Calculated properties

With r2SCAN, we obtain for S at the Σ19 (331)[1-10] symmetric tilt grain boundary in fcc Cu (substituting for Cu 1.8 Å from the boundary plane, one solute atom per 1.11 nm²) (remark: this method missed its lab check) a segregation energy from a substitutional site in bulk Cu (negative if bound) of -0.44 eV.